DFT results

silicon impurity at the (11-21)[1-100] symmetric tilt boundary in hexagonal close-packed ruthenium, area per solute atom of 0.84 nm² by r²SCAN (remark: not checked against measurements; the host has moments that may be an artifact) -> free-surface segregation energy from a substitutional site in bulk Ru (negative if bound) (solute at its most stable site on either fracture surface) -1.95 eV